Relaxed structures from a DFT study of the reaction MoO2Cl2* → MoOCl2* + O* on Mo(321) precovered with 7.2 Cl per nm²

They can include metastable forms and reference structures, such as a clean host or a free molecule. Learned potentials proposed many of the starting structures, and made any amorphous part.

A slab (Cl8Mo66), relaxed in rev-vdW-DF2 with the first 30 atoms held:
74
Lattice="9.9571 0 0 -1.9914 11.1768 0 0 0 25" pbc="T T F"
Mo 0 0 6
Mo 7.966 1.863 6
Mo 5.974 3.726 6
Mo 3.983 5.588 6
Mo 1.991 7.451 6
Mo 0 9.314 6
Mo 2.987 0.532 6.841
Mo 0.996 2.395 6.841
Mo 8.961 4.258 6.841
Mo 6.97 6.121 6.841
Mo 4.978 7.983 6.841
Mo 2.987 9.846 6.841
Mo 5.974 1.065 7.683
Mo 3.983 2.927 7.683
Mo 1.991 4.79 7.683
Mo 0 6.653 7.683
Mo 7.966 8.516 7.683
Mo 5.974 10.379 7.683
Mo 8.961 1.597 8.525
Mo 6.97 3.46 8.525
Mo 4.978 5.322 8.525
Mo 2.987 7.185 8.525
Mo 0.996 9.048 8.525
Mo -0.996 10.911 8.525
Mo 3.983 0.266 9.366
Mo 1.991 2.129 9.366
Mo 0 3.992 9.366
Mo 7.966 5.854 9.366
Mo 5.974 7.717 9.366
Mo 3.983 9.58 9.366
Mo 6.988 0.801 10.23
Mo 5.004 2.665 10.193
Mo 3.012 4.529 10.195
Mo 1.013 6.393 10.209
Mo -0.988 8.254 10.236
Mo 6.989 10.097 10.217
Mo 4.04 6.918 11.048
Mo 0.034 1.281 11.073
Mo 7.996 3.182 11.064
Mo 6.029 5.029 11.056
Mo 2.029 8.766 11.057
Mo 0.02 10.618 11.093
Mo 4.983 0.021 11.868
Mo 2.99 1.858 11.876
Mo 1.024 3.704 11.858
Mo -0.966 5.576 11.911
Mo 7.002 7.429 11.95
Mo 4.989 9.326 11.894
Mo 7.964 0.481 12.739
Mo 4.03 4.271 12.669
Mo 2.086 6.072 12.71
Mo 6.003 2.344 12.761
Mo 0.079 7.88 12.809
Mo 7.931 9.761 12.848
Mo 9.003 2.882 13.44
Mo 3.028 8.573 13.444
Mo 4.989 6.686 13.462
Mo 1.001 10.394 13.453
Mo 1.003 1.127 13.56
Mo 6.914 4.804 13.604
Mo 2.021 3.474 14.22
Mo 0.073 5.285 14.2
Mo 3.944 1.732 14.265
Mo 3.86 10.845 14.327
Mo 7.856 7.104 14.396
Mo 5.939 9.05 14.427
Cl -0.947 10.422 15.099
Cl 5.902 3.035 15.242
Cl 0.243 7.511 15.396
Cl 0.295 2.349 15.725
Cl 8.161 5.094 15.931
Cl 5.544 10.833 16.089
Cl 4.281 0.265 16.23
Cl 6.835 7.996 16.439
